- a regular Si-O bond near the interface of nitrided SiO2 on Si0.75Ge0.25(110) strained to Si, 0.0 Å into the amorphous SiO2 from interface 1, total charge 0, reaction: among the atoms of Si-O + H2, a step that breaks H-H and forms Si-H and O-H: RPBE (remark: one path at one site in one model; not checked against measurements) EIS − E(site⁰) − E(H2, gas) 0.82 eV, ΔEFS vs. neutral site + H2(g) 2.05 eV
- bare (10-10) face of AlN, C atom (bonded to O and W, and to N of the surface; C-O 1.29 Å, C-W 2.20 Å, C-surface N 1.44 Å) of intact adsorbed W(CO)6, surface coverage 1.08 nm⁻²: r2SCAN+rVV10 (remark: at best metastable, as a reacted form is lower; a bond of the surface opens) vertical position with respect to the top non-H surface atom prior to adsorption 1.4 Å
- rutile SnO2 (P42/mnm), Ir on Sn's site, charge +1, spin 1, about D2h symmetry, nucleus: Ir with 6 O at 1.94 to 1.97 Å, part of the defect and with the most spin: r2SCAN on HSE06 geometries N↑ − N↓ in the atom's Voronoi cell 1.130 electrons
- zinc-blende GaAs (F-43m), As on Ga's site next to N on As's site, charge 0, C3v symmetry, local vibrational mode: the highest of 2, 2-fold degenerate: HSE06 at r2SCAN's lattice harmonic vibrational frequency (64-site supercell, single k-point) 639 cm-1
- boron phosphide (BP) (F-43m), Na in an interstitial site at the coherent twin boundary with (111) twin plane, ortho-twin, in the +1 charge state: HSE06 on r2SCAN geometries (VASP) (remark: not checked against measurements; uncertain by about 0.005 eV from the potential step across the fault) minimum segregation energy over sites in the planar fault, for the side of the polar fault on which the defect has the lower energy, negative if bound to the fault -0.981 eV
- GaP (110) surface, no adsorbates, etch step CHF3(g) → CHF2 (on 1 P) + F (on 1 Ga) (CHF3 breaking its C-F bond), surface unit cell of 1.25 nm²: r2SCAN+rVV10 (remark: not checked against measurements) ΔE‡ relative to the adsorbed state 1.19 eV, transition-state energy vs. reactants at infinite separation 0.86 eV, Ea,rev 1.86 eV, overall activation barrier (maximum energy increase from any state to a subsequent one) 1.19 eV
- clean Pt(111), N atom (bonded to 2 C and Si, and to Pt of the surface) of intact adsorbed SiMe3(NMe2), surface coverage 0.94 nm⁻²: PBEsol ΔSCF on r2SCAN+rVV10 geometries (remark: its lab check passed, but had no case like this) N 1s core-level binding energy relative to EF (calibrated against one experimental peak) 399.01 eV
- Σ5 [001]-axis symmetric tilt grain boundary with (310) boundary plane in fcc Ir, uniaxial tension normal to the boundary at 0 K, in-plane lattice fixed, 44-site bicrystal, narrowest width 3.9 Å, boundary spacing 14 Å, 450 eV plane-wave cutoff, strain relative to the clean bicrystal's length: r2SCAN most-stretched Ir–Ir bond length at peak stress 2.77 Å, largest empty-sphere radius at the maximum stress, measured to nuclear centers 2.3 Å, largest in-plane relative displacement of adjacent atoms at the maximum stress 0.1 Å
- bare Ru(0001), ordered monolayer of the phosphonic acid C6H6F9O3P (R-PO(OH)2 → RPO3H* + ½ H2, R = 1H,1H,2H,2H-perfluorohexyl), 2.27 molecules per nm², 1 per cell: rev-vdW-DF2 (remark: this kind of calculation missed its lab check; such changes were mostly too negative) change in work function after coating (Δφ) -1.72 eV
- bare Ge(100) in the p(2×2) buckled-dimer reconstruction, surface Ge atom (bonded to 3 Ge, and to N of the adsorbate; 0.5 Å below the adsorbate-free surface's top heavy atom) beside intact adsorbed NMe3, surface coverage 0.78 nm⁻²: r2SCAN ΔSCF on r2SCAN+rVV10 geometries (remark: a 3p hole stands in for the 3d one) binding energy Eb of the germanium 3d5/2 level with respect to the vacuum level of the surface without adsorbates (calibrated to one measured line) 34.18 eV, XPS chemical shift of Ge 3d5/2 from the substrate component 0.38 eV, Ge 3d5/2 CLS in the initial-state approximation, relative to the substrate peak 0.25 eV, Ge 3d5/2 final-state shift vs. the substrate line 0.13 eV
- h-boron nitride, B_N-H_i pair, at the measured lattice, charge +1, atom: B with 1 H at 1.29 Å, 2 N at 1.40 Å and 1 B at 1.84 Å, bonded to the defect's own B: HSE06 ΔSCF on r2SCAN geometries (remark: such values missed their lab check, which had only other elements) B 1s XPS chemical shift relative to the defect-free host 1.72 eV
- bixbyite In2O3 (Ia-3), Mg on In's site next to a vacancy of O, on the In site with 6 O neighbours at a mean 2.19 Å, net spin 1 μB at charge +2 and 0 μB at charge +1, in a metastable form at charge +1: DD-r2SCAN (remark: from an extrapolated curve; such values missed their lab check) Franck–Condon shift dFC in charge state +2, from the geometry of charge state +1 1.03 eV, Huang–Rhys factor S for relaxation in charge state +2 from the geometry of charge state +1 32
- amorphous In-Ga mixed oxide with a molar In-to-Ga ratio of 1:5, O atom (bonded to 3 Ga; 2.97 Å from the defect) at an O vacancy (charge +2; the missing O was bonded to 1 In and 2 Ga; nearest metals Ga at 2.1 Å, In at 2.3 Å, Ga at 3.1 Å, Ga at 3.5 Å and In at 3.6 Å): HSE06 on r2SCAN geometries (remark: such values missed their lab check; a learned potential made the glass) ¹⁷O quadrupole coupling constant (C_Q) 6.53 MHz
- indium phosphide (InP) (F-43m), interstitial Cu at the core of the pure-edge Lomer dislocation with In core atoms, Burgers vector 1/2⟨110⟩, line along ⟨110⟩, glide plane (001), core structure: 5/7 ring, one defect per 16.7 Å of line: r2SCAN (remark: this method missed its lab check in Si; includes the potential of a charged line, which depends on the cell; the crystal between the cell's cores is strongly sheared) segregation energy to the dislocation for charge state +1, sign chosen so that positive means attraction 0.62 eV
- the reaction H2O2* → 2 OH* on Mo(110) precovered with 8.9 Cl per nm², 1.12 nm² cell: r2SCAN+rVV10//rev-vdW-DF2 (remark: the same calculation in rev-vdW-DF2 missed its lab check on clean surfaces' barriers; the barrier may be too high, as the path starts above the reactants' lowest state; the layer rearranges into a higher form than its reference, and a lower one may exist; the saddle is mainly another motion than the bond's breaking) transition-state level on the energy profile, with the gas-phase reactant as zero 0.63 eV
- clean Ta(110), ordered monolayer of the phosphonic acid C11H26NO3P (R-PO(OH)2 → RPO3H* + ½ H2, R = 11-aminoundecyl): rev-vdW-DF2 (remark: this kind of calculation missed its lab check) surface coverage that minimizes the energy per molecule (out of 3.72, 4.35 and 5.21) 3.72 molecules/nm²
- OH-terminated m-ZrO2(-111) (4.5 bridging OH nm⁻²), Ru atom (bonded to 8 C) of intact adsorbed RuCpEt(CO)2, surface coverage 0.75 nm⁻²: r2SCAN ΔSCF on r2SCAN+rVV10 geometries (remark: its lab check passed, but had no case like this; its calibration, in a metal, may not carry over; less sure for a transition metal in a compound) binding energy Eb of the ruthenium 3d5/2 level with respect to the vacuum level of the surface without adsorbates (calibrated to one measured line) 287.09 eV
- amorphous HfO2 with 6.7 OH per nm², reaction O-AlCl2* + H2O → O-AlCl(OH)* + HCl (co-reactant's ligand exchange; following O-H* + AlCl3 → O-AlCl2* + HCl; the grafted Al is bonded to one O and one OH of the surface), 1.19 nm² cell: r2SCAN+rVV10 (remark: one patch of a glass that a learned potential made) vibrational zero-point contribution to the energy barrier from the adsorbed state -0.03 eV, zero-point vibrational energy (ZPVE) correction to the transition state energy with respect to the isolated reactants 0.09 eV, change in zero-point energy upon adsorption, before any reaction 0.12 eV, ZPE(separated products) − ZPE(separated reactants) -0.08 eV
- atomic Cl adsorbed on δ-Ni2Si(100) (indexed with b < a < c, Ni termination) pre-dosed to 11.5 H per nm², 1.05 nm² surface supercell: r2SCAN+rVV10//rev-vdW-DF2 (remark: the same calculation in rev-vdW-DF2 missed its lab check on clean surfaces; the layer rearranges into a higher form than its reference, and a lower one may exist) binding energy to the surface (negative if bound) -3.16 eV, change in adsorption energy relative to the clean surface (positive = weaker binding) 0.52 eV
- α-alumina (R-3c), Ge_Al-Si_Al pair, charge -1, spin 1/2, about C3 symmetry, nucleus: O with 3 Al at 1.80 to 1.87 Å and 1 Ge at 2.04 Å, 2.04 Å from the atom with the most spin, mean of 3 alike: DD-PBE0 on HSE06 geometries (remark: this charge is never the stable one) isotropic part of the ¹⁷O hyperfine tensor 7.88 MHz, A_dip(¹⁷O) (A∥ = A_iso + 2A_dip) -3.77 MHz, CQ(¹⁷O) -2.42 MHz, N↑ − N↓ in the atom's Voronoi cell 0.024 electrons
- amorphous Ga-Zn mixed oxide with a molar Ga-to-Zn ratio of 1:1, O atom (bonded to 2 Ga and 2 Zn; to 1 Ga and 2 Zn without the defect; 3.19 Å from the defect) at an O vacancy with one H 2.5 Å away (charge -1; as H on metal; the missing O was bonded to 1 Ga and 2 Zn; the metals nearest to the vacant site are Ga at 1.6 Å, Zn at 1.7 Å, Zn at 2.2 Å, Ga at 2.9 Å and Ga at 3.3 Å): HSE06 on r2SCAN geometries (remark: such values missed their lab check; a learned potential made the glass; metals trap two of the electrons) ¹⁷O quadrupole coupling constant (C_Q) -3.16 MHz
- bare Rh(111), ordered monolayer of the phosphonic acid C18H39O3P (R-PO(OH)2 → RPO3* + H2, R = octadecyl), 3.22 molecules per nm², 1 per cell: optB88-vdW on rev-vdW-DF2 geometries (remark: this kind of calculation missed its lab check; such changes were mostly too negative; noisy by about 0.05 eV) change in work function after coating (Δφ) -0.77 eV
- diamond cubic silicon, Al_Si-N_Si pair, charge -1, Cs symmetry, local vibrational mode: the highest of 2: RPBE at r2SCAN's lattice harmonic vibrational frequency (64-site supercell, single k-point) 681 cm-1
- NbN (P-6m2), Na on Nb's site: optB86b-vdW on r2SCAN geometries (remark: not checked against measurements; a structure wasn't relaxed in its final electronic state) dissolution energy of Na with elemental bulk Na and Nb as reference states 3.71 eV
- Si0.5Ge0.5(100)(2×1) with two H per dimer (one on each atom), etch step Cl2(g) → Cl (on the site's neighbour Ge) + Cl (on the site's own Si), with the surface's Si-Ge parted (the first reaction of Cl2 near the Si-Si back bond of (*Ge)(*GeH)(*Si)SiH), at a site with one Si that starts bonded to H at 1.49, Si at 2.36, Ge at 2.40 and Ge at 2.45 Å, 1.22 nm² cell: rev-vdW-DF2//r2SCAN+rVV10 (remark: r2SCAN+rVV10 missed its lab check on barriers; another bond may react more easily; one random arrangement of the alloy) intrinsic activation barrier (referenced to the adsorbed reactants) 0.18 eV, relative TS energy (separated reactants = 0) -0.13 eV, activation energy of the reverse reaction 2.93 eV, overall reaction barrier, taken as the greatest climb from any state to one after it 0.18 eV
- wurtzite zinc oxide, Pb_Zn, ground-state configuration in each charge state: HSE06 (remark: not checked against measurements) ε(+2/+1) − E_VBM at ΔV/V = -1.5% (hydrostatic) 1.042 eV, ε(+2/+1) − E_VBM at ΔV/V = +1.5% (hydrostatic) 1.076 eV, CTL (+2/+1) referenced to the valence band edge, -2% in-plane biaxial strain on (001) 0.956 eV, CTL (+2/+1) referenced to the valence band edge, +2% in-plane biaxial strain on (001) 1.172 eV, (+2/+1) charge transition level above the VBM at -1% strain under uniaxial stress along [100] 1.026 eV, (+2/+1) charge transition level above the VBM at +1% strain under uniaxial stress along [100] 1.057 eV
- N_2O≡Si• dangling bond with added F, near the Si2N2O/Si(001) interface, 3.5 Å into the a-Si2N2O from interface 1: r2SCAN (remark: one site in one model; the site was built around H, so may be tight; a lower structure may be missing; not checked against measurements) E_bind of F (isolated-atom reference, positive = stable against loss of the atom), same charge 0 with and without the atom 6.75 eV, energy required to remove F as a free atom with EF at the top of the Si valence band 6.75 eV, binding energy Eb with respect to a free F atom (EF at Si mid-gap, Eb > 0 if bound) 6.75 eV, binding energy relative to an isolated F atom with the Fermi level at the Si conduction band minimum (positive = bound) 6.75 eV
- surface-hydroxylated anatase TiO2(001) (4.7 OH_t/nm²), surface O atom (bonded to H and 2 Ti; 1.4 Å below the adsorbate-free surface's top heavy atom) beside intact adsorbed Hf(NMe2)4, surface coverage 0.78 nm⁻²: r2SCAN+rVV10 (remark: the real surface's full reconstruction is left out; at best metastable, as a reacted form is lower) oxygen–hydrogen bond length 0.97 Å, shortest O-Ti bond distance 2.00 Å, largest bond length d(O–Ti) 2.17 Å
- ruthenium monosilicide (RuSi) (Pm-3m), Fe_i: RPBE on r2SCAN geometries (remark: not checked against measurements) solution energy of Fe relative to bulk Fe 5.45 eV
- wurtzite gallium nitride, Si_Ga-V_Ga pair, net spin moment: 1 μB for charge -1, 0 μB for charge -2: r2SCAN (remark: such values missed their lab check) Franck–Condon shift dFC in charge state -1, from the geometry of charge state -2 0.35 eV, Huang–Rhys factor S for relaxation in charge state -1 from the geometry of charge state -2 7.9, ħΩ (charge -1, -1/-2 configuration coordinate) 33 meV, Franck–Condon shift dFC in charge state -2, from the geometry of charge state -1 0.51 eV, Huang–Rhys factor S for relaxation in charge state -2 from the geometry of charge state -1 11, ħΩ (charge -2, -1/-2 configuration coordinate) 40 meV
- decomposition of chemisorbed or physisorbed CH3CH(CH3)O to surface-bound CH3C(CH3)O and H on Si/Ti-terminated Ti5Si3(0001): optB88-vdW//rev-vdW-DF2 (remark: not checked against measurements; the program warned about an electronic state) reaction energy E_rxn, non-interacting separate adsorbates -0.45 eV
- fluorinated β-Ga2O3(010), with 11.6 F per nm², ligand transfer F* + AlCl(CH3)2 → CH3* + AlFCl(CH3), which hands CH3 to a top Ga atom (originally bonded to 3 F and 2 O; already with 1 CH3 in place of as many F), 1.37 nm² cell: RPBE//r2SCAN+rVV10 (remark: not checked against measurements; the surface is metastable, as it has a lower form) energy of the most strongly bound state found relative to the separated reactants -1.60 eV